Simulation summary

[vdW-DF3-opt1] HfIr (P4/mmm): mean atomic volume = 17.0 Å3/atom
[PBEsol] Fe2Ga (#164): mean atomic volume = 11.9 Å3/atom
[BLYP] CaAsH (R3m): average electron effective mass = 0.39 m_e
[PBEsol] CaPdAlGe (#160): mean atomic volume = 20.4 Å3/atom
[PBEsol+DMFT] Ti2PSe2, two-dimensional structure, two layers, parallel, Se over Ti: largest long-lived d-shell local moment in the paramagnetic state = 0.090 μ_B, max. d-shell μ_inst = 1.547 μ_B, mass enhancement m*/m = 1.128
[r2SCAN] Hf2Pd2Ni2ZnGa (#115), 1 + 1 superlattice: E_form = -0.58 eV/atom
[sX-LDA] Te2As2S, two-dimensional structure, two layers, parallel, Te over Te: CBM depth below vacuum = 4.23 eV
[SevenNet-l3i5 (machine-learned potential)] antiperovskite Ba3SnO: E_form = -1.42 eV/atom
[r2SCAN] Ti2Pt2CuPdAu2 (#115), 2 + 2 superlattice: E_form = -0.58 eV/atom
[HSE06] Al2SbAs (#65), 3 + 3 superlattice: ρ = 3.824 g/cc, avg. NN distance rNN = 2.523 angstrom, lattice parameter a = 10.08 angstrom, unit-cell parameter b = 10.24 angstrom, lattice constant c = 12.65 angstrom, mean nearest-neighbour (NN) distance of arsenic for a coordination number of 4 = 2.488 angstrom
[PBEsol+SOC] VCrPt2 (#123), 1 + 1 superlattice: total magnetic moment per atom = 0.15 μ_B/atom
[PET-MAD-S 1.6 (machine-learned potential)] AgGa3P2Se2 (#115): Hill-averaged shear modulus GH = 28.05 GPa, E_Hill = 73.45 GPa, elastic stiffness coefficient c11 = 115.1 GPa, elastic stiffness coefficient c12 = 25.36 GPa, elastic stiffness coefficient c13 = 49.02 GPa, elastic stiffness coefficient c33 = 101.7 GPa
[r2SCAN] PdRhAl4 (#123), 1 + 1 superlattice: D(E) averaged from about 0.4 eV below to about 0.4 eV above EF = 0.427 states/eV per atom
[vdW-DF-cx] YLuTa2S8 (#10), 1 + 1 superlattice (remark: doubtful: it includes the strain energy of another functional's geometry): E_form = -1.57 eV/atom
[r2SCAN] Sc2AuTl (P4/mmm): D(E) averaged from about 0.4 eV below to about 0.4 eV above EF = 0.774 states/eV per atom
[PBEsol] Ga4P2AsSb (#82): directional harmonic mean hole mass ⟨1/mh*⟩⁻¹ = 0.143 m_e